Simulation summary

AlZnAu2Sr [#119] by r²SCAN => mean Bader charge on strontium atoms 1.45 e, mean Bader charge on gold atoms -1.65 e, mean Bader charge on zinc atoms 0.31 e, mean Bader charge on aluminum atoms 1.55 e
Zr3TaN4 [R-3m] by r²SCAN => mean Bader charge on zirconium atoms 1.95 e, mean Bader charge on tantalum atoms 2.00 e, mean Bader charge on nitrogen atoms -1.96 e
ordered Hf0.5Ti0.5Au3 [#25] by r²SCAN => mean Bader charge on hafnium atoms 1.97 e, mean Bader charge on titanium atoms 1.60 e, mean Bader charge on gold atoms -0.60 e
PdLiF6 [#148] by r²SCAN => mean Bader charge on lithium atoms 0.93 e, mean Bader charge on palladium atoms 2.09 e, mean Bader charge on fluorine atoms -0.50 e